First-principles data

Calculations on tetragonal Hf5Au3 (space group P4/mmm, no. 123) with MACE-MPA-0 (machine-learned potential) yield a volume of 20.2 A^3/atom.
With DFT (PBEsol), we obtain for tetragonal BaYMn4P4 (space group P4/mmm, no. 123) (at 4.5 GPa) a unit-cell edge length a of 3.746 Å, a unit-cell parameter c of 10.91 Å, a volumetric mass density of 6.180 g/cm³, a mean NN distance of 2.392 Å, a minimum first-shell coordination distance d_min of Ba of 3.219 Å and a longest center-to-vertex distance in the Ba coordination polyhedron of 3.746 Å.
With DFT (PBEsol), we obtain for cubic Sr2ScAuS6 (space group Fm-3m, no. 225) a formation energy per atom of -1.02 eV atom⁻¹.
Calculations on monoclinic Fe3CoPd2 (space group C2/m, no. 12) with DFT (r2SCAN) yield a longitudinal sound speed in the polycrystalline material of 5.065 km s⁻¹, a S-wave velocity of the polycrystalline material of 2.265 km s⁻¹ and a Debye temperature from elastic wave velocities of 323.1 K.
Calculations on ilmenite-type ZnSiO3 (space group R-3, no. 148) (+2% biaxial strain in the (10-10) plane, other dimensions held) with DFT (PBEsol) yield a ΔE vs. the undeformed cell of 9.239 meV/atom and a ⟨σ∥⟩ (tension positive) of 8.222 GPa.
With DFT (r2SCAN), we obtain for PdCu2Al3 (space group P4/mmm) (+1.6% biaxial strain in the (001) plane) a density of electronic states g(E) within roughly 0.2 eV on either side of the Fermi level of 0.238 states/eV per atom, a ΔE vs. the undeformed cell of 3.474 meV/atom and a ⟨σ∥⟩ (tension positive) of 2.629 GPa.
With DFT (r2SCAN), we obtain for PdNi6Co2In3 (space group P3m1) a calculated bandgap energy of 0.00 eV.
With PBEsol+SOC, we obtain for tetragonal NpOSe (space group P4/nmm, no. 129) (+0.8% uniaxial strain along [100]) a magnetic moment per atom of 0.89 μB/atom.
With HSE06+D3, we obtain for C6H4INO2 (space group P-1) (at 1.5 GPa) a unit-cell edge length a of 3.964 Å, a cell parameter along the b axis of 5.997 Å, a unit-cell parameter c of 14.15 Å, a volumetric mass density of 2.599 g/cm³, a mean NN distance of 1.221 Å and a first-shell ⟨d⟩ at the I site of 2.086 Å.
Calculations on Nb4Al (space group Fmmm) (+1.5% uniaxial strain along [001]) with DFT (r2SCAN) yield a volume of 17.6 A^3/atom.
With CAM-B3LYP, we obtain for monoclinic C6H4BrNO (space group P2_1, no. 4) a calculated bandgap energy of 5.59 eV.
Calculations on trigonal CoNi4Cu4In3 (space group P3m1, no. 156) (at 3 GPa) with DFT (PBEsol) yield a volume of 12.8 A^3/atom.
With DFT (r2SCAN), we obtain for Co4As4Te3Se (space group R3) a volume of 17.4 A^3/atom.
With DFT (PBEsol), we obtain for hexagonal Fe6CoNi (space group P-6m2, no. 187) a reflectivity at 589 nm of 74.86 %, a n(589 nm) of 3.719, an extinction coefficient at 589 nm of 6.074, a n(193 nm) of 1.449 and an extinction coefficient at 193 nm of 2.390.
With rMS-RPBEl, we obtain for CdI2-type SiS2 (space group P-3m1, no. 164) (+6.75% shear strain between [0001] and [11-20]) a calculated min. direct gap of 2.321 eV.
Calculations on ZrPdGe (space group P63mc) with AM05 yield a formation energy per atom of -0.87 eV atom⁻¹.
With rVV10, we obtain for C16H6N4O4 (space group P21) (at 6 GPa) (remark: without LO-TO splitting) a maximum zone-center phonon frequency (no LO-TO splitting) of 3295 cm-1.
With DFT (r2SCAN), we obtain for tetragonal CsBe4As3 (space group P4/mmm, no. 123) (-1.5% uniaxial strain along [001]) a direction-averaged hole mass mh (harmonic mean) of 0.280 m_e, a ΔE vs. the undeformed cell of 1.013 meV/atom and a σ (uniaxial, tension positive) of -1.107 GPa.
With AM05, we obtain for trigonal InAl2N2As (space group P3m1, no. 156) (remark: doubtful: it includes the strain energy of another functional's geometry) a formation energy per atom of -0.65 eV atom⁻¹.
With DFT (PBEsol), we obtain for HfNb2MoAs4 (space group Pmm2) (on the lattice of TaNb2MoAs4) (remark: doubtful: the average over energy may be far from the value at the Fermi level itself, and can even change the other way) a density of electronic states g(E) within roughly 0.2 eV on either side of the Fermi level of 0.282 states/eV per atom.
With PBEsol+DMFT, we obtain for Lu2VNiO6 (space group R-3) (on the lattice of La2VNiO6) a calculated bandgap energy of 0.52 eV.
With DFT (PBEsol), we obtain for trigonal BaRhBiO6 (space group P-31c, no. 163) a volume of 16.0 A^3/atom.
Calculations on BeCo2Si (space group P4/mmm) with GW (G0W0 from PBEsol) yield a density of electronic states g(E) within roughly 0.2 eV on either side of the Fermi level of 0.409 states/eV per atom and a mean Fermi velocity ⟨vF⟩ of 2.195 10⁵ m/s.
Calculations on rhombohedral Zr3Cr2C2N3 (space group R3m, no. 160) with DFT (r2SCAN) yield a density of electronic states g(E) within roughly 0.2 eV on either side of the Fermi level of 0.327 states/eV per atom, a spin polarization near the Fermi level of 31.73 % and a max. atomic spin moment ms of 2.744 μ_B.